Computed values

| crystal | space group | functional | result |
|---|---|---|---|
| tetragonal cadmium mercury tetrathiocyanate | I-4 | r²SCAN | 5d-projected electron count per Hg site in the occupied bands 10; centroid of the occupied Hg 5d PDOS (E_VBM = 0) -5.69 eV; 4d-projected electron count per Cd site in the occupied bands 9.9; centroid of the occupied Cd 4d PDOS (E_VBM = 0) -7.11 eV; 2p-projected electron count per C site in the occupied bands 2.1; centroid of the occupied C 2p PDOS (E_VBM = 0) -3.84 eV |
| orthorhombic Fe₄B₃ | Pnma | r²SCAN | 3d-projected electron count per Fe site in the occupied bands 6.7; barycentre of the filled part of the Fe 3d band referenced to the Fermi energy -3.18 eV; 2p-projected electron count per B site in the occupied bands 2.8; barycentre of the filled part of the B 2p band referenced to the Fermi energy -5.35 eV |
| tetragonal K₂NiO₂ | I4/mmm | r2SCAN+U | 3p-projected electron count per K site in the occupied bands 6.0; centroid of the occupied K 3p PDOS (E_VBM = 0) -12.06 eV; 3d-projected electron count per Ni site in the occupied bands 8.2; centroid of the occupied Ni 3d PDOS (E_VBM = 0) -2.51 eV; 2p-projected electron count per O site in the occupied bands 5.1; centroid of the occupied O 2p PDOS (E_VBM = 0) -1.41 eV |
| hexagonal scandium orthophosphate | P6₃mc | r²SCAN | 3d-projected electron count per Sc site in the occupied bands 1.2; centroid of the occupied Sc 3d PDOS (E_VBM = 0) -2.90 eV; 3p-projected electron count per P site in the occupied bands 1.0; centroid of the occupied P 3p PDOS (E_VBM = 0) -4.71 eV; 2p-projected electron count per O site in the occupied bands 5.0; centroid of the occupied O 2p PDOS (E_VBM = 0) -2.38 eV |
| rhombohedral Y₄Cu₃In | R-3m | r²SCAN | 5p-projected electron count per In site in the occupied bands 2.6; barycentre of the filled part of the In 5p band referenced to the Fermi energy -1.98 eV |
| monoclinic K₅PuO₆ | C2/m | r2SCAN+U | 3p-projected electron count per K site in the occupied bands 6.0; centroid of the occupied K 3p PDOS (E_VBM = 0) -12.09 eV; 6d-projected electron count per Pu site in the occupied bands 1.7; centroid of the occupied Pu 6d PDOS (E_VBM = 0) -2.43 eV; 5f-projected electron count per Pu site in the occupied bands 4.7; centroid of the occupied Pu 5f PDOS (E_VBM = 0) -1.40 eV |
| tetragonal CaIr₄In₂Ge₄ | I-42m | r²SCAN | 5d-projected electron count per Ir site in the occupied bands 8.1; centroid of the occupied Ir 5d PDOS (E_VBM = 0) -3.19 eV; 5s-projected electron count per In site in the occupied bands 1.2; centroid of the occupied In 5s PDOS (E_VBM = 0) -5.63 eV; 5p-projected electron count per In site in the occupied bands 1.9; centroid of the occupied In 5p PDOS (E_VBM = 0) -3.90 eV |
| Hf4SiC2As | P-6m2 | r²SCAN | 5d-projected electron count per Hf site in the occupied bands 3.0; 3p-projected electron count per Si site in the occupied bands 2.8; barycentre of the filled part of the Si 3p band referenced to the Fermi energy -2.84 eV; 2p-projected electron count per C site in the occupied bands 3.3; barycentre of the filled part of the C 2p band referenced to the Fermi energy -3.56 eV; 4s-projected electron count per As site in the occupied bands 1.5 |